At the optB88-vdW//r²SCAN+rVV10 level, the reaction [C8H17S]* + Mo(CO)6 → [C8H17S]Mo(CO)5* + CO at a full inhibitor layer of 1-octanethiol (bound by OctSH → C8H17S* + ½ H2; 5.6 per nm²), less one molecule per cell, on pristine TiN(100) (slab cell with a surface area of 1.78 nm²) (remark: not checked against measurements; from a constrained structure, not a true saddle; its electronic state is in doubt; the reference layer relaxed to a lower form) shows an activation barrier relative to the adsorbed state of 3.36 eV. According to ωB97M-V//r²SCAN+rVV10, the reaction C4H11O3Si* + H* → C4H10 + H2O3Si* at a full inhibitor layer of butyltrihydroxysilane (bound by Si(nBu)(OH)3 + OH* → SiC4H11O3* + H2O; 4.2 per nm²) on a-HfO2 (6.7 OH/nm²) (slab cell with a surface area of 1.19 nm²) (remark: r2SCAN+rVV10 missed its lab check on layers' densities and losses; a higher saddle may lie on the way; one patch of a glass that a learned potential made; other bonds change too) has an activation energy barrier of 3.29 eV. At the optB88-vdW//r²SCAN+rVV10 level, the reaction Co(C5H5)* + H2 → CoH(C5H5)* + H* (with that H on an atom that held the fragment) on amorphous SiO2 carrying chemisorbed O-Co(C5H5)* (from CoCp2 + O-H*, CpH eliminated), 4.1 OH per nm² (slab cell with a surface area of 1.45 nm²) (remark: not checked against measurements; a spin crossing wasn't calculated; an unconfirmed saddle; one patch of a glass that a learned potential made; the precursor's own reaction is doubtful; the slab has a lower form) shows an activation barrier relative to the adsorbed state of 1.06 eV and an apparent activation energy relative to the separated reactants of 0.24 eV.